Cl substituting for Si at the (211) twin boundary in C11b MoSi2, one solute atom per 0.85 nm² by RPBE (remark: not checked against measurements) → minimum segregation energy over all sites, relative to a substitutional site in bulk MoSi2 (negative if bound) -1.57 eV
S substituting for Si at the tetragonal MoSi2(110)/Ti-terminated TiN(111) coincidence interface, one solute atom per 0.71 nm², matched at 4:9 surface cells, rotated by 0.1°, TiN strained by 0.9% and 0.6% by r2SCAN (remark: not checked against measurements; an idealized interface, with no sites tried inside the TiN) → minimum segregation energy over all sites, relative to a substitutional site in bulk MoSi2 (negative if bound) -1.40 eV
Cl substituting for Mo at the coincidence interface of tetragonal MoSi2(110) with β-Si3N4(0001), one solute atom per 0.53 nm², matched at 3:1 surface cells, rotated by 29.9°, Si3N4 strained by 3.1% and 2.8% by r2SCAN (remark: not checked against measurements; an idealized interface, with no sites tried inside the Si3N4) → minimum segregation energy over all sites, relative to a substitutional site in bulk MoSi2 (negative if bound) -5.93 eV